DFT results

* hydroxylated α-Al2O3(0001), with 15.3 bridging OH per nm², Ti atom (in Cl3Ti; bonded to 3 Cl, and to 3 O of the surface) of the adsorbed product of the step O-H* + TiCl4 → O-TiCl3* + HCl, coverage 0.73 per nm²: PBEsol ΔSCF on r2SCAN+rVV10 geometries (remark: not checked against measurements; the product may have lower forms; less sure, as electrons probably drifted into a level that the hole pulls down; less sure for a transition metal in a compound) core-level Ti 2p3/2 binding-energy shift (relative to Ti bonded to 4 Cl in gaseous TiCl4) -3.01 eV
* gaseous VO(OMe)2, name: dimethoxooxovanadium: binary-encounter-Bethe (BEB) theory on Hartree-Fock orbitals with an ωB97M-V threshold (remark: not checked against measurements; its ionization threshold is unsure; Hartree-Fock's electronic state may differ from DFT's) total electron-impact ionization cross section at 70 eV 12.7 Å², total electron-impact ionization cross section at 100 eV 12.9 Å², total electron-impact ionization cross section at 200 eV 11.0 Å², total electron-impact ionization cross section at 500 eV 6.82 Å², total electron-impact ionization cross section at 1000 eV 4.23 Å²
* non-crystalline InGaZnO₄, Zn atom (bonded to 5 O; 3.17 Å from the defect) at an O vacancy holding one H (charge -1; as H on metal; the missing O was bonded to 2 Ga and 1 Zn; nearest metals Zn at 1.6 Å, Ga at 1.8 Å, Ga at 1.9 Å, Zn at 3.2 Å and In at 3.3 Å): r2SCAN (remark: such values missed their lab check; a learned potential made the glass; it may ionize in a larger cell; metals trap two of the electrons, and in HSE06 such forms are almost never as stable as charge +1) quadrupole coupling C_Q of ⁶⁷Zn 22.3 MHz, field-gradient asymmetry η 0.37
* wurtzite GaN, Sb replacing Ga (Sb_Ga), charge state +2: r2SCAN distance from Sb to N (the 3 nearest N) 1.99 Å, stretching force constant between Sb and N (the 3 nearest N) 15.3 eV/Å², distance from Sb to N (the 4th nearest N) 2.01 Å, stretching force constant between Sb and N (the 4th nearest N) 14.3 eV/Å²
* the gas-phase reaction Hf(CH3)2Cp2 + cyclo[OSiH2OSiH2OSiH2] → Hf(OSiH2OSiH2OSiH2(cyclo[CHCHCHCHCH]))(CH3)2Cp, second reactant: a molecular model of a siloxane ring of three Si; surface modeled: silica: transition-state theory with Eckart tunneling on PBE0-D3(BJ)//ωB97X-D3(BJ) (remark: not checked against measurements; another of the model's groups binds in the highest saddle, which may lie too low) log10 of the rate constant in cm³ molecule⁻¹ s⁻¹ (100 °C, high-pressure limit) -37.6, log10 of the rate constant in cm³ molecule⁻¹ s⁻¹ (200 °C, high-pressure limit) -33.0, log10 of the rate constant in cm³ molecule⁻¹ s⁻¹ (300 °C, high-pressure limit) -29.9, log10 of the rate constant in cm³ molecule⁻¹ s⁻¹ (400 °C, high-pressure limit) -27.8
* Zr2Si (space group I4/mcm), Zr vacancy: RPBE + defect scattering theory (remark: not checked against measurements; it's magnetic in only some functionals) residual resistivity in the dilute limit (averaged over directions) 77.9 μΩ cm per at.%
* amorphous SiO2 with 4.1 Si-CH3 per nm², etch step (*O)2Si(CH3)2 + HF(g) + HF(g) → (*O)SiF(CH3)2 + *OH + HF(g) (HF breaking the Si-O back bond, with a second HF as the proton's relay), at the Si that starts bonded to O at 1.64, O at 1.65, C at 1.84 and C at 1.85 Å, whose 1.65 Å bond breaks, 1.45 nm² cell: HSE06-D3(BJ)//r2SCAN+rVV10 (remark: one patch of a glass that a learned potential made; one site of one small amorphous model) calculated gap of the thin slab with its surface states (before the step) 6.96 eV, highest occupied level of the slab (before the step, relative to vacuum) -7.94 eV, lowest unoccupied level of the slab (before the step, relative to vacuum) -0.98 eV
* mono-H-terminated Si(100)-(2×1) (one H bonded to each dimer atom), etch step (*Si)SiI3 + I(g) → *Si• + SiI4(g) (I• breaking the last Si-Si back bond; once the site has reacted with 2 HI), cell area 1.18 nm²: r2SCAN+rVV10 (remark: its electronic state is in doubt; other bonds change too) zero-point correction to the activation barrier (from the adsorbed state) -0.04 eV